{"formula": "α-quartz SiO2", "sg": "P3221", "case": "Al on Si's site next to N on O's site, charge +1, spin 1/2, about C1 symmetry, nucleus: Si with 4 O at 1.58 to 1.73 Å, 2.84 Å from the atom with the most spin", "xc": "hybrid DFT (HSE06)", "remark": "the isotropic part lacks core polarization", "isotropic ²⁹Si hyperfine parameter A_iso [MHz]": 8.52, "silicon-29 dipolar hyperfine coupling constant (A∥ − A_iso)/2 [MHz]": -0.49}
{"formula": "W(110)-(2×1)-O (0.5 ML, threefold hollow sites)", "case": "reaction HfCl4 → HfCl3* + Cl*, at a gas pressure of 10 Pa, in a 1.13 nm² simulation cell", "xc": "transition-state theory on rev-vdW-DF2//r2SCAN+rVV10", "remark": "this method missed its lab check on sticking probabilities; no saddle was found", "log10 of the site-normalized forward reaction rate in s⁻¹ at 250 °C, treating the reaction as irreversible": 4.1}
{"formula": "first transition state in the aqueous cleavage of the B-O bond of B(OH)2-OSi(OH)3 (a cluster model of borosilicate glass) by water (helped by ethylenediamine)", "case": "3 further explicit waters, etchant at 1 mol/L, associative path; at this point: B-O forms", "xc": "B3LYP-D4/C-PCM", "length of the B–O bond to the leaving group [Å]": 1.396, "imag. freq. (abs. value) [cm⁻¹]": 235, "forming B–O bond distance [Å]": 1.962, "forming bond–leaving group bond angle [degrees]": 103}
{"formula": "Cs + Re system (two neutral atoms in free space)", "case": "lowest electronic state found, head-on collision, vs. center-of-mass energy", "xc": "scalar-relativistic PBE0", "remark": "not checked against measurements; lacks spin-orbit coupling, which matters here", "r_min(E = 1 eV) [Å]": 2.373, "r_min(E = 3 eV) [Å]": 2.116, "r_min(E = 10 eV) [Å]": 1.826, "r_min(E = 30 eV) [Å]": 1.572, "r_min(E = 100 eV) [Å]": 1.279}
{"formula": "surface-fluorinated monoclinic HfO₂(001) bearing 7.6 bridging fluorine atoms per square nanometer", "case": "Cl atom (bonded to Hf; one of 2 alike) of intact adsorbed HfCl4, adsorption density 0.95 nm⁻²", "xc": "PBEsol ΔSCF on r2SCAN+rVV10 geometries", "remark": "not checked against measurements; one of several forms of this termination; the surface is metastable, as it has a lower form", "Cl 2p3/2 binding energy shift relative to Cl bonded to Hf in gas-phase HfCl₄ [eV]": -1.87}
{"formula": "Si adsorbed on the Al-terminated γ-TiAl(110) surface", "xc": "optB88-vdW//rev-vdW-DF2", "remark": "the same calculation in rev-vdW-DF2 missed its lab check", "E_form using SiH₄ gas and H₂ gas as references [eV]": -0.11}
{"formula": "hydrogenated amorphous SiCN with 21 atomic percent hydrogen (simulated as Si₄₆N₃₂C₂₆H₂₈)", "case": "reaction Si-N + NH3 → Si-NH2 + H-N of one molecule with one Si-N bond, one site chosen for a low TS energy: bond length 1.84 Å, Si under attack bound to 1 N and 3 C, departing N bound to 3 Si at 84° and 132° from the bond", "xc": "PBE0-D3(BJ) on r2SCAN+rVV10 geometries", "remark": "the glass is a bond-switching model; this glass's gap and easiest reactions may be those of defects", "computed E_LUMO − E_HOMO at Γ for the starting cell without the molecule [eV]": 4.65, "computed zone-center band gap of the supercell with the intact molecule next to the reaction site [eV]": 4.65, "computed supercell bandgap at the Γ point in the transition state [eV]": 4.62, "computed zone-centre energy gap of the cell at the product geometry [eV]": 4.71}
{"formula": "brookite TiO2 with 4 Al for Ti and 4 Ta for Ti in 8 formula units", "case": "lowest arrangement found, stress-free, space group Pca21", "xc": "HSE06 on r2SCAN+rVV10 geometries", "remark": "not checked against measurements; the brookite cell's phonons weren't tested", "computed VBM–CBM gap [eV]": 5.59}